Calculated properties

- clean C54-TiSi2(001), reaction [C4H12NSi]* + Hf(NMe2)4 → NMe2* + [C4H12NSi]Hf(NMe2)3* (Hf(NMe2)4 = tetrakis(dimethylamido)hafnium) at a full inhibitor layer of bis(dimethylamino)dimethylsilane (bound by SiMe2(NMe2)2 → SiC4H12N* + C2H6N*; 1.3 per nm²), 1.57 nm² cell: rev-vdW-DF2//r²SCAN+rVV10 (remark: not checked against measurements; from a constrained structure, not a true saddle; other bonds change too; the slab has a lower form) saddle-point energy relative to the isolated reactants 3.09 eV, ΔE‡ (from the adsorbed state) 3.70 eV
- phosphosilicate glass (P/Si molar ratio 0.125, simulated as Si32P4O74), reaction Si-O + H2 → Si-H + H-O of one molecule with one Si-O bond, at one 1.62 Å bond picked as typical, with the attacked Si bonded to 4 O, and the leaving O to 2 Si at an angle of 148° to the bond: PBE0-D3(BJ) on r²SCAN+rVV10 geometries (remark: the same calculation in r2SCAN+rVV10 missed its lab check on reaction energies; the glass is a bond-switching model) reaction energy relative to the gas-phase molecule and the pristine glass (negative = exothermic) 1.38 eV
- monoclinic HfO2 [P21/c, No. 14], point defect Br_O, on the O site with 3 Hf neighbours at a mean 2.08 Å, net spin 0 μB at charge +3 and 1 μB at charge +2: HSE06 + one-dimensional multiphonon theory (remark: it has rearranged away from the named sites; a lower electronic state was found; one charge is never the lowest (negative U); the host also self-traps holes; the repulsion is overstated; such values missed their lab check badly, and real capture can be far faster) hole trapping cross-section at room temperature, direct multiphonon mechanism, trap charge +2 before capture 1.8e-21 cm², hole trapping cross-section at 150 K, direct multiphonon mechanism, trap charge +2 before capture 1.3e-24 cm², hole trapping cross-section at 450 K, direct multiphonon mechanism, trap charge +2 before capture 4.3e-20 cm², Cp (300 K, direct multiphonon capture, defect charge q = +2 before capture) 1.2e-14 cm³/s, activation energy of the hole capture cross section near 300 K for charge state +2 0.23 eV
- alpha-quartz SiO2, Ga_Si–S_O center, charge -1, atom: Ga with 3 O at 1.80 to 1.82 Å and 1 S at 2.20 Å, part of the defect: DFT-r2SCAN QTAIM atomic charge of Ga in the ground state 1.84 e
- otherwise H-terminated diamond (111) surface, reaction C2H2(g) → C2H2* (addition to dangling bonds; one C atom bonds to each site) at two neighbouring top atoms (bare C and bare C), 0.88 nm² cell: HSE06-D3(BJ)//r²SCAN+rVV10 (remark: r2SCAN+rVV10 missed its lab check on barriers; a spin crossing wasn't calculated; a structure isn't fully relaxed; its electronic state is in doubt) energy of the transition state above the separated reactants -0.11 eV
- single Nb adatom on free-standing monolayer h-BN containing a B monovacancy with its 3 edge atoms substituted by O: rev-vdW-DF2 on r²SCAN+rVV10 geometries (remark: not checked against measurements; assumes that the spin changes freely) through-sheet diffusion barrier from the deepest site 1.69 eV
- clean TiN(100), RuO4 adsorbed on a full inhibitor layer of butylamine (bound by BuNH2 → C4H10N* + ½ H2; 5.6 per nm²), less one molecule per cell,, 1.78 nm² cell, gas at 10 Pa: transition-state theory on r²SCAN+rVV10 (remark: not checked against measurements; the adsorbed precursor has a lower state, perhaps behind a barrier; with estimated vibrations) log10 of the equilibrium fractional coverage of the molecular (non-dissociated) precursor state at 250 °C, ignoring its reactions 0.0
- the reaction CHNH* → HCN* + H* on Sc/Si-terminated ScSi(010) (axes c < a < b): r²SCAN+rVV10//rev-vdW-DF2 (remark: the same calculation in rev-vdW-DF2 missed its lab check) forward barrier Ea,fwd, referenced to the adsorbed reactant 1.61 eV
- transition state of the gas-phase abstraction Ir(EtCp)(chd) + H → Ir(cyclo[CH2CHCHCHCHCH])(EtCp) + H2, doublet path; chd: 1,3-cyclohexadiene: ωB97X-D3(BJ) r(C–H) for the bond being broken 1.30 Å, MBO of the breaking C–H bond 0.52, H–H distance of the bond being formed 0.98 Å, forming-bond H-H bond order (Mayer) 0.45
- free-standing (001) slab of polar orthorhombic (Pca21) Hf0.5Zr0.5O2 with 6 cation layers, polar axis c, Hf and Zr in alternate planes, with 2 × (F⁻ added on the positive face and O replaced by F on the negative face) per 26 Å² cell, faces named by its polarization as cut: r²SCAN+rVV10 (remark: not checked against measurements; the film left that phase as it relaxed, and what it became depends on the search) mean bond length in cation plane 1 from the P+ surface 2.084 Å, mean bond length in cation plane 2 from the P+ surface 2.133 Å, mean bond length in cation plane 3 from the P+ surface 2.133 Å, mean bond length in cation plane 4 from the P+ surface 2.133 Å, mean bond length in cation plane 5 from the P+ surface 2.133 Å, mean bond length in cation plane 6 from the P+ surface 2.084 Å
- bare Co(0001) surface, reaction Ru(EtCp)2 → C14H17Ru* + H* (by C-H scission; Ru(EtCp)2 = bis(ethylcyclopentadienyl)ruthenium) at a full inhibitor layer of 3-hexyne (bound by hexyne → C6H9* + ½ H2; 3.4 per nm²), 1.47 nm² cell: r²SCAN+rVV10 (remark: not checked against measurements; a higher saddle may lie on the way; an unconfirmed saddle) saddle-point energy relative to the isolated reactants 1.43 eV, ΔE‡ (from the adsorbed state) 2.18 eV, shift of the transition-state energy by the inhibitor, inhibited less uninhibited surface, each at its best site 2.05 eV
- gas-phase dissociation SnMe3(OH) → SnMe2(OH) + CH3: B2GP-PLYP-D3(BJ)//ωB97X-D3(BJ) (remark: not checked against measurements) bond cleavage energy at 0 K 2.86 eV
- the gas-phase dissociative electron attachment e⁻ + GaMe(OH)2 → GaMe(OH) + OH⁻: B2GP-PLYP-D3(BJ)//ωB97X-D3(BJ) (remark: not checked against measurements) reaction threshold energy from thermochemistry at 0 K 2.76 eV
- non-crystalline In-Zn oxide of metal composition In:Zn = 5:1, In atom (neighbours O at 2.07, 2.11, 2.11, 2.18, 2.40 and 2.44 Å; nearest metal In at 3.12 Å; 4.98 Å from the defect) at an O vacancy holding one H (charge 0; as H on metal; the missing O was bonded to 3 In and 1 Zn; nearest metals Zn at 2.1 Å, In at 2.1 Å, In at 2.2 Å, In at 2.4 Å and In at 3.4 Å): LAK on r²SCAN geometries (remark: not checked against measurements; a learned potential made the glass; it may ionize in a larger cell; the isotropic part lacks core polarization; this form is never the stable one in HSE06) A_iso(¹¹⁵In) 53.5 MHz, smallest-magnitude principal value of the ¹¹⁵In hyperfine tensor 52.1 MHz, intermediate-magnitude principal value of the ¹¹⁵In hyperfine tensor 52.3 MHz, principal value of A(¹¹⁵In) with the largest magnitude 56.2 MHz
- Ni-terminated δ-Ni2Si(100) with Ti substituted for one first-layer Ni atom, axes b < a < c: BEEF-vdW on rescaled rev-vdW-DF2 geometries (remark: the same calculation in rev-vdW-DF2 missed its lab check on pure metals; the clean slab may be magnetic) formation energy of substitutional Ti on the Ni site, referenced to solid Ti and ferromagnetic solid Ni 0.11 eV
- slab of Si(110) whose top-layer atoms are each capped with one H, etch step (*Si)(*SiH)SiCl2 + HCl(g) → (*SiH)SiCl3 + *SiH (HCl breaking the Si-Si back bond; once the site has reacted with 1 HCl), 1.25 nm² cell: r²SCAN+rVV10 Si–Cl distance of the newly created bond at the product geometry 2.05 Å, Si–H distance of the newly created bond at the product geometry 1.49 Å
- hydroxyl-covered α-Al2O3(0001) surface bearing 15.3 bridging OH groups nm⁻², reaction O-H* + BCl3 → O-BCl2* + HCl (first ligand exchange), 1.37 nm² cell: transition-state theory on HSE06-D3(BJ)//r²SCAN+rVV10 (remark: r2SCAN+rVV10 missed its lab check on barriers; the products lie above the transition state) log10[k(100 °C)/s⁻¹], starting from the adsorbed state 8.8, log10[k(200 °C)/s⁻¹], starting from the adsorbed state 9.6, log10[k(300 °C)/s⁻¹], starting from the adsorbed state 10.2, log10[k(400 °C)/s⁻¹], starting from the adsorbed state 10.6
- O-covered Ir(111) (0.25 ML, fcc sites, 2×2), Cl atom (in AlCl2; bonded to Al) of reacted AlMeCl2 (split into AlCl2 (on Ir and O) and CH3 (on O)), coverage 0.98 per nm²: r²SCAN on r²SCAN+rVV10 geometries (remark: other products may be lower) atoms-in-molecules (AIM) charge on Cl in the ground state -0.80 e, QTAIM charge of Cl in the presence of the core hole, including the hole's charge -0.01 e, screening electrons gained by the adsorbate with the core hole (Bader count, which overstates charge transfer) 0.43
- the aqueous cleavage of the Al-O bond of [Al(OH)3-OSi(OH)3]⁻ (a cluster model of a silicate of Al) by HF, 3 further explicit waters, etchant at 1 mol/L, a path on which the metal first binds the new group: PBE0-D3(BJ)/SMD//B3LYP-D4 (remark: this method missed its lab check; the metal has fewer neighbors than in many solids, so may react far more easily than its film; the metal may hold too few waters; ωB97M-V's barriers on metals are below measured ones; forms with a further bridge, which can be much lower, were left out) Δ‡G at 25 °C (greatest increase from the reactants or any preceding local minimum) 64.8 kJ/mol, log10 of the Eyring rate constant per bond (s⁻¹) at 25 °C and 1 M etchant 1.4
- system of two uncharged Bi atoms in free space, lowest electronic state found, relative to the separate atoms: scalar-relativistic r²SCAN (remark: not checked against measurements; lacks spin-orbit coupling, which matters here) interatomic potential at 1.2 Å 194.6 eV, interatomic potential at 1.3 Å 127.4 eV, interatomic potential at 1.4 Å 84.06 eV, interatomic potential at 1.5 Å 55.67 eV, interatomic potential at 1.6 Å 36.74 eV, interatomic potential at 1.8 Å 15.19 eV
- α-In2Se3/α-In2Se3 bilayer (top layer fourfold side down, bottom layer fourfold side up, stacking AcBbA BcCaB), at +4% biaxial strain, sites lettered from the bottom, anions in capitals: HSE06 on r²SCAN+rVV10 geometries (remark: not checked against measurements) calculated band-gap energy 1.08 eV
- amorphous InGaZnO4 of low density (5.53 g/cm³), O atom (bonded to 4 In at 2.16 to 2.21 Å), defect-free, quenched sample 4: HSE06 on r²SCAN geometries (remark: such values missed their lab check; a learned potential made the glass) ¹⁷O QCC (C_Q) 2.71 MHz
- 3C-SiC [F-43m, No. 216], point defect Be_C: r²SCAN with HSE06 band edges (remark: a further charge may be stable) highest stable defect charge state 4 e, lowest stable defect charge state -1 e
- amorphous Y2Si2O7, reaction Si-O + H2O → Si-OH + H-O of one molecule with one Si-O bond, at one 1.7 Å bond picked for a low product, with the attacked Si bonded to 4 O, and the leaving O to 2 Si and 1 Y at angles of 128° and 139° to the bond, in the product: r²SCAN+rVV10 (remark: a learned potential made the glass; other bonds change too) distance between the attacked Si and the leaving O 3.44 Å, Si···O separation of the attacked centre and the guest molecule's O 1.68 Å, d(O_molecule–H_transferred) 2.79 Å, O(leaving)–H(transferred) distance 1.01 Å